Computed values

LAK run on MgCd4HgSe4S2 [Cm] (remark: doubtful: it includes the strain energy of another functional's geometry) finished: MgCd4HgSe6–MgCd4HgS6 mixing energy (Cm endmembers as reference) = 12.83 meV/atom